## CuIrZr₄ (space group I422, no. 97)
r2SCAN results
remark: metallic, and in good metals electrons carry most of the heat
K/G: 4.70
longitudinal sound velocity: 4.39 km/s
shear wave velocity: 1.79 km/s
mean sound velocity v_m: 2.02 km/s
Debye temp.: 224 K
minimum lattice thermal conductivity: 0.61 W/(m K)

## Sn₅Pd₂Mg₄ (space group P2/m, no. 10)
r2SCAN results
remark: metallic, and in good metals electrons carry most of the heat
K/G: 3.26
longitudinal sound velocity: 3.66 km/s
shear wave velocity: 1.71 km/s
mean sound velocity v_m: 1.92 km/s
Debye temp.: 206 K
minimum lattice thermal conductivity: 0.51 W/(m K)

## ZnPtMg₄ (space group F4̄3m, no. 216)
r2SCAN results
remark: metallic, and in good metals electrons carry most of the heat
K/G: 2.10
longitudinal sound velocity: 4.14 km/s
shear wave velocity: 2.24 km/s
mean sound velocity v_m: 2.50 km/s
Debye temp.: 279 K
minimum lattice thermal conductivity: 0.68 W/(m K)

## InKS₂ (space group R3̄m, no. 166)
r2SCAN results
K/G: 1.88
longitudinal sound velocity: 4.77 km/s
shear wave velocity: 2.66 km/s
mean sound velocity v_m: 2.96 km/s
Debye temp.: 306 K
minimum lattice thermal conductivity: 0.68 W/(m K)